First-principles data

When La2In (P-6m2) is calculated with r2SCAN, the shear modulus G is 20 GPa and the Young's modulus is 51 GPa.
We ran r2SCAN on CaCu5-type YCu5 (P6/mmm, #191) and found that its bulk modulus B0 is 124 GPa.
We ran HSE06 on CdPtSeO6 (P-31c, #163) and found that its computed Eg is 3.09 eV.
When LuFe4B (P6/mmm, #191) is calculated with r2SCAN, the bulk modulus B0 is 161 GPa.